{"compound": "Na4C4P3N", "space_group": "Amm2, #38", "method": "DFT-r2SCAN", "energy of formation [eV/atom]": 0.31}
{"compound": "Hf3Cr2C2N3", "space_group": "I4mm, #107", "method": "DFT (LDA)", "remark": "doubtful: it includes the strain energy of another functional's geometry", "energy of formation [eV/atom]": -1.24}